First-principles data

## AgHg7Cd16Se16S8 (P1)
r2SCAN+rVV10 results
ρ_calc: 6.13 g/cc
decomposition energy (negative if stable): 44 meV/atom
E_coh per atom: 2.57 eV atom⁻¹
total density of states (TDOS) at E_F: 0.23 per eV per atom

## tetragonal ScPtCu2 (112) surface (#139)
r2SCAN results
surface energy σ: 1.55 J/m²

## tetragonal Zn3CoFe8O16 (001) surface (#115)
r2SCAN+U results
adsorption energy of H2O at a cation site: -1.35 eV
adsorption energy of NH3 at a cation site: -1.40 eV
ΔΔE_ads(H2O − NH3) at a metal/metalloid ion site: 0.05 eV

## monoclinic Ni5Pd7 (001) surface (#12)
r2SCAN results
non-dissociative H2O adsorption energy with the r2SCAN functional: -0.53 eV

## monoclinic GaRuO4 (#14)
r2SCAN results
degree of elongation of the equilibrium particle shape: 1.44
flatness of the Wulff polyhedron: 1.02
surface energy weighted by Wulff facet area fractions: 1.202 J/m²
5 nm particle formation energy: -1.360 eV atom⁻¹

## Ho8Cr7WO32 (I222)
r2SCAN+U results
remark: 4f moments left out
highest magnetic moment on any atom: 1.45 μ_B
magnetisation μ_0M: 0.15 T
energy change from FM to the most stable non-FM ordering: 3 meV per magnetic atom

## tetragonal CuIn2PSe2 (100) surface (#119)
HSE06, as a correction to r2SCAN+rVV10 results
HSE06 ionisation potential (IP): 5.34 eV
depth of the HSE06 conduction band minimum below the vacuum level: 4.38 eV

## CaTiSb2 (R-3m)
r2SCAN+rVV10 results
modulus of rigidity (G): 32 GPa
Young's modulus E: 83 GPa